First-principles data

With r2SCAN+rVV10, we obtain for a surface Ru atom (bonded to 6 Al and 4 Ru, and to 2 C of the adsorbate; 0.2 Å above the adsorbate-free surface's top heavy atom) beside intact adsorbed hexafluoroacetylacetone (enol) on bare, unpassivated (110) RuAl (coverage = 1.00/nm2) a length of the shortest ruthenium–aluminum bond of 2.52 Å, a maximum bond distance r_max(Ru–Al) of 2.70 Å, a length of the shortest ruthenium–ruthenium bond of 2.95 Å, a d_max(Ru–Ru) of 3.09 Å, a shortest Ru–C_ads bond distance of 2.13 Å and a maximum bond length r_max(Ru–C_ads) of 2.18 Å.